Calculated properties

MgPd4Sb (C2/m) / r²SCAN / field gradient Vzz (Mg) 0.95 ×10²¹ V/m² / field gradient's asymmetry (Mg) 0.53 / quadrupole coupling size (Mg) 4.55 MHz / highest NQR line (Mg) 1.30 MHz / field gradient Vzz (Sb) -4.00 ×10²¹ V/m² / field gradient's asymmetry (Sb) 0.19
Sr6Bi2SbN (P21/c) / r²SCAN+rVV10 / field gradient Vzz (Bi) -10.9 ×10²¹ V/m² / field gradient's asymmetry (Bi) 0.42 / quadrupole coupling size (Bi) 111 MHz / highest NQR line (Bi) 18.3 MHz / field gradient Vzz (Sb) 6.49 ×10²¹ V/m² / field gradient's asymmetry (Sb) 0.85
C4H14Cl2N2O (C2/c) / r²SCAN+rVV10 / field gradient Vzz (O) -14.7 ×10²¹ V/m² / field gradient's asymmetry (O) 0.79 / quadrupole coupling size (O) 9.08 MHz / highest NQR line (O) 2.48 MHz / field gradient Vzz (N) -2.42 ×10²¹ V/m² / field gradient's asymmetry (N) 0.88
Sr5ZrTi4O15 (Cmmm) / r²SCAN / field gradient Vzz (Zr) -10.7 ×10²¹ V/m² / field gradient's asymmetry (Zr) 0.18 / quadrupole coupling size (Zr) 45.6 MHz / highest NQR line (Zr) 13.6 MHz
V4CrAl (C2/m) / r²SCAN / field gradient Vzz (Cr) 1.96 ×10²¹ V/m² / field gradient's asymmetry (Cr) 0.65 / quadrupole coupling size (Cr) 7.10 MHz / highest NQR line (Cr) 3.80 MHz / field gradient Vzz (Al) 0.30 ×10²¹ V/m² / field gradient's asymmetry (Al) 0.68
Tl4Pa3SbO12 (Im-3m) / r²SCAN / field gradient Vzz (Tl) -3.77 ×10²¹ V/m² / field gradient's asymmetry (Tl) 0.00 / field gradient Vzz (Pa) 19.3 ×10²¹ V/m² / field gradient's asymmetry (Pa) 0.00 / field gradient Vzz (Sb) 0.00 ×10²¹ V/m²
K5V2S6 (C2/c) / r²SCAN+rVV10 / field gradient Vzz (V) 6.04 ×10²¹ V/m² / field gradient's asymmetry (V) 0.75 / quadrupole coupling size (V) 7.59 MHz / highest NQR line (V) 1.53 MHz
ZrTiGa6 (P4/mmm) / r²SCAN / field gradient Vzz (Zr) 0.93 ×10²¹ V/m² / field gradient's asymmetry (Zr) 0.00 / quadrupole coupling size (Zr) 3.96 MHz / highest NQR line (Zr) 1.19 MHz / field gradient Vzz (Ti) -0.44 ×10²¹ V/m² / field gradient's asymmetry (Ti) 0.00
MgV4O8 (Pm) / r²SCAN+U / field gradient Vzz (Mg) -1.95 ×10²¹ V/m² / field gradient's asymmetry (Mg) 0.41 / quadrupole coupling size (Mg) 9.39 MHz / highest NQR line (Mg) 2.73 MHz
Sr2Pd4CuSb3 (P-4m2) / r²SCAN / field gradient Vzz (Sr) 0.28 ×10²¹ V/m² / field gradient's asymmetry (Sr) 0.46 / quadrupole coupling size (Sr) 2.03 MHz / highest NQR line (Sr) 0.332 MHz / field gradient Vzz (Cu) 2.89 ×10²¹ V/m² / field gradient's asymmetry (Cu) 0.00
Sr2PdCu2 (C2/m) / r²SCAN / field gradient Vzz (Pd) 6.05 ×10²¹ V/m² / field gradient's asymmetry (Pd) 0.32 / quadrupole coupling size (Pd) 96.6 MHz / highest NQR line (Pd) 28.4 MHz
Sc5TiPt6 (Immm) / r²SCAN / field gradient Vzz (Ti) -0.70 ×10²¹ V/m² / field gradient's asymmetry (Ti) 0.75 / quadrupole coupling size (Ti) 4.16 MHz / highest NQR line (Ti) 0.838 MHz
NaMn3V4O12 (C2/m) / r²SCAN+U / field gradient Vzz (Na) 0.12 ×10²¹ V/m² / field gradient's asymmetry (Na) 0.27 / quadrupole coupling size (Na) 0.308 MHz / highest NQR line (Na) 0.156 MHz
Sb3SeI4Cl3 (P3m1) / r²SCAN+rVV10 / field gradient Vzz (Sb) -14.2 ×10²¹ V/m² / field gradient's asymmetry (Sb) 0.10 / quadrupole coupling size (Sb) 186 MHz / highest NQR line (Sb) 55.7 MHz / field gradient Vzz (Se) -2.71 ×10²¹ V/m² / field gradient's asymmetry (Se) 0.00
PbBi2MgO6 (R3) / r²SCAN / field gradient Vzz (Pb) 12.1 ×10²¹ V/m² / field gradient's asymmetry (Pb) 0.00 / field gradient Vzz (Mg) 0.76 ×10²¹ V/m² / field gradient's asymmetry (Mg) 0.00 / quadrupole coupling size (Mg) 3.67 MHz / highest NQR line (Mg) 1.10 MHz
Ba4AgZr3O12 (Im-3m) / r²SCAN / field gradient Vzz (Ag) 0.00 ×10²¹ V/m² / field gradient Vzz (Ba) -0.41 ×10²¹ V/m² / field gradient's asymmetry (Ba) 0.00 / quadrupole coupling size (Ba) 2.32 MHz / highest NQR line (Ba) 1.16 MHz / field gradient Vzz (Zr) 8.86 ×10²¹ V/m²
Ag5CuF6 (P-1) / r²SCAN / field gradient Vzz (Cu) -20.8 ×10²¹ V/m² / field gradient's asymmetry (Cu) 0.32 / quadrupole coupling size (Cu) 111 MHz / highest NQR line (Cu) 56.2 MHz
Pt3Ga2As (Cmcm) / r²SCAN / field gradient Vzz (Ga) -3.99 ×10²¹ V/m² / field gradient's asymmetry (Ga) 0.60 / quadrupole coupling size (Ga) 16.5 MHz / highest NQR line (Ga) 8.72 MHz / field gradient Vzz (As) 3.56 ×10²¹ V/m² / field gradient's asymmetry (As) 0.70
CaCo2In3 (Cmcm) / r²SCAN / field gradient Vzz (Ca) -3.67 ×10²¹ V/m² / field gradient's asymmetry (Ca) 0.23 / quadrupole coupling size (Ca) 3.62 MHz / highest NQR line (Ca) 0.771 MHz / field gradient Vzz (Co) 1.31 ×10²¹ V/m² / field gradient's asymmetry (Co) 0.40
MgAuAl4Ge2 (R-3m) / r²SCAN / field gradient Vzz (Mg) 0.18 ×10²¹ V/m² / field gradient's asymmetry (Mg) 0.00 / quadrupole coupling size (Mg) 0.863 MHz / highest NQR line (Mg) 0.259 MHz / field gradient Vzz (Ge) 0.92 ×10²¹ V/m² / field gradient's asymmetry (Ge) 0.00
KPb2YI8 (P2/m) / r²SCAN+rVV10 / field gradient Vzz (K) -0.42 ×10²¹ V/m² / field gradient's asymmetry (K) 0.54 / quadrupole coupling size (K) 0.608 MHz / highest NQR line (K) 0.318 MHz / field gradient Vzz (Pb) -6.19 ×10²¹ V/m² / field gradient's asymmetry (Pb) 0.89
La3SbTe2 (P-3m1) / r²SCAN+rVV10 / field gradient Vzz (Sb) 1.58 ×10²¹ V/m² / field gradient's asymmetry (Sb) 0.00 / quadrupole coupling size (Sb) 20.7 MHz / highest NQR line (Sb) 6.21 MHz / field gradient Vzz (Te) -0.76 ×10²¹ V/m² / field gradient's asymmetry (Te) 0.00
Ni5Ir2Ga (Fmmm) / r²SCAN / field gradient Vzz (Ga) -3.14 ×10²¹ V/m² / field gradient's asymmetry (Ga) 0.72 / quadrupole coupling size (Ga) 13.0 MHz / highest NQR line (Ga) 7.03 MHz
La2Pd4Ge3As (P4mm) / r²SCAN / field gradient Vzz (As) 11.7 ×10²¹ V/m² / field gradient's asymmetry (As) 0.00 / quadrupole coupling size (As) 88.1 MHz / highest NQR line (As) 44.0 MHz
K2YGaCl6 (R3) / r²SCAN+rVV10 / field gradient Vzz (Y) 0.84 ×10²¹ V/m² / field gradient's asymmetry (Y) 0.00 / field gradient Vzz (Ga) 0.72 ×10²¹ V/m² / field gradient's asymmetry (Ga) 0.00 / quadrupole coupling size (Ga) 2.96 MHz / highest NQR line (Ga) 1.48 MHz
LaIrGe (I41md) / r²SCAN / field gradient Vzz (La) -7.67 ×10²¹ V/m² / field gradient's asymmetry (La) 0.28 / quadrupole coupling size (La) 38.2 MHz / highest NQR line (La) 8.12 MHz / field gradient Vzz (Ge) 8.96 ×10²¹ V/m² / field gradient's asymmetry (Ge) 0.56
CsCdInF6 (Imma) / r²SCAN / field gradient Vzz (Cs) -0.82 ×10²¹ V/m² / field gradient's asymmetry (Cs) 0.69 / quadrupole coupling size (Cs) 0.068 MHz / highest NQR line (Cs) 0.014 MHz / field gradient Vzz (Cd) 6.95 ×10²¹ V/m² / field gradient's asymmetry (Cd) 0.99
CePaO4 (I41/amd) / r²SCAN / field gradient Vzz (O) 1.14 ×10²¹ V/m² / field gradient's asymmetry (O) 0.45 / quadrupole coupling size (O) 0.704 MHz / highest NQR line (O) 0.204 MHz
In2VF4 (I4/mmm) / r²SCAN+U / field gradient Vzz (In) -0.68 ×10²¹ V/m² / field gradient's asymmetry (In) 0.01 / quadrupole coupling size (In) 12.7 MHz / highest NQR line (In) 2.12 MHz / field gradient Vzz (V) -0.87 ×10²¹ V/m² / field gradient's asymmetry (V) 0.00
Ba2GaSb2 (C2/m) / r²SCAN+rVV10 / field gradient Vzz (Ga) 2.58 ×10²¹ V/m² / field gradient's asymmetry (Ga) 0.37 / quadrupole coupling size (Ga) 10.7 MHz / highest NQR line (Ga) 5.46 MHz
YBi2FeO6 (R3) / r²SCAN+U / field gradient Vzz (Y) 6.44 ×10²¹ V/m² / field gradient's asymmetry (Y) 0.00 / field gradient Vzz (Fe) 2.74 ×10²¹ V/m² / field gradient's asymmetry (Fe) 0.00
BaAg2GaF8 (P-1) / r²SCAN / field gradient Vzz (Ga) 2.13 ×10²¹ V/m² / field gradient's asymmetry (Ga) 0.80 / quadrupole coupling size (Ga) 8.82 MHz / highest NQR line (Ga) 4.86 MHz